Simulation summary

N dangling bond bonded to three Ga in the HfO₂/GaN(0001) interfacial region, 1.2 Å into the GaN from interface 2, the N face, (000-1), of GaN against HfO2, total charge 0, reaction: N• + H2 → N-H + H / DFT-HSE06 (remark: one path at one site in one model; the released atom ends up bonded, not free; not checked against measurements) / initial-state energy relative to the isolated neutral dangling bond and gas-phase H₂ 0.99 eV / transition-state energy relative to the isolated neutral dangling bond and gas-phase H₂ 1.21 eV
C_2O≡Si• near the interface of SiO₂ on 3C-SiC(001), 0.8 Å into the 3C-SiC from interface 1, total charge 0, reaction: Si• + H2 → Si-H + H / r2SCAN+rVV10 (remark: one path at one site in one model; the reactants have a lower arrangement; the same calculation in HSE06 missed its lab check) / initial-state energy relative to the isolated neutral dangling bond and gas-phase H₂ 0.68 eV